Computed values

Crystal  Symmetry  System  Theory  Result  measured
MoGeC₂(11-20) surface  P3m1, No. 156  6.4 Å slab  DFT-PBEsol  mean nearest-neighbour distance 1.930 Å; slab thickness between the outermost nuclei 5.360 Å; smallest interatomic separation 1.880 Å  -
galena (lead sulfide)  -  (001) face, 9.0 Å slab  DFT (LDA)  ionization energy 4.8 eV  PbS (Fm-3m): ionisation energy 5 eV (photoemission threshold)